Calculated properties

LDA gives ZrTiVN3 (P3m1) ((11-20)-plane biaxial strain: -3%) a volume of 9.4 Å³/atom.
PBEsol gives Sc3ZrAu2 (P4/mmm) an elastic constant C33 of 120.3 GPa, an elastic constant C44 of 58.68 GPa, a Poisson's ratio (Hill average) of 0.309, a longitudinal speed of sound in a polycrystal of 4.219 km/s, a transverse speed of sound in a polycrystal of 2.219 km/s and an elastic Debye temperature of 271.6 K.
r2SCAN gives MgMnSi (P4/nmm) (+2.4% uniaxial strain along [001]) a magnetic moment of 0.82 μB/atom.
B3LYP predicts that LiH3N3C3Se3Cl (R3m) (pressurized to 2 GPa) has a calculated band gap of 2.13 eV.
TM gives ZnPt4Ni2Pd2 (Imm2) a density of states within about 0.2 eV of the Fermi level of 0.965 states/eV per atom, a spin polarisation near the Fermi level of -29.04 % and a largest spin moment on one atom of 0.784 μB.
RPA@r2SCAN gives Ta3VC4 (Pm-3m) a formation energy of -0.65 eV/atom.
LDA gives AlV4Mo5 (P4/mmm) a density of states within about 0.2 eV of the Fermi level of 1.040 states/eV per atom.
MACE-MPA-0 (machine-learned potential) predicts that Ba2Mo2NO5 (P4/mmm) has a lowest optical phonon at the zone centre (negative if imaginary) of 69.41 cm⁻¹.
HSE06 predicts that Sr4Zn2N2AsP (Pm) has a volume of 22.3 Å³/atom.
LDA gives C12H24N2S2 (P-1) (at 1.5 GPa) a hole mass (harmonic mean over directions) of 6.687 m_e.
GW (G₀W₀@r2SCAN) predicts that GaInPAs (P2221) has a calculated band gap of 1.21 eV.
HSE06 gives LaYO3 (R-3) (pressurized to 3 GPa) a calculated smallest direct gap of 5.973 eV.
r2SCAN+D4 predicts that Li4CdN2 (C2/m) ((0001)-plane biaxial strain: +2.4%) has a hole mass (harmonic mean over directions) of 1.200 m_e, a median energy of the optical transitions of 4.104 eV, an energy relative to the unstrained cell of 5.546 meV/atom and a mean in-plane stress, positive in tension of 3.272 GPa.
r2SCAN predicts that MnGaGe (P4/nmm) (non-spin-polarized) has a lattice constant a of 3.982 Å, a lattice constant c of 5.493 Å, a density of 7.523 g/cm³ and a mean distance to the nearest neighbour of 2.469 Å. Measurements on MnGaGe (Cu2Sb type, P4/nmm) find a = 3.963, c = 5.895 Å.
PBEsol predicts that LaPt3 (Pm-3m) has a density of states within about 0.2 eV of the Fermi level of 0.593 states/eV per atom, a mean Fermi velocity of 4.536 10⁵ m/s, a shear modulus (Hill average) of 60.96 GPa, a Young's modulus (Hill average) of 163.5 GPa, an elastic constant C11 of 235.3 GPa and an elastic constant C12 of 139.8 GPa.
vdW-DF-cx gives HfZrO2Se2 (Pmm2) (pressurized to 10 GPa) a volume of 18.1 Å³/atom.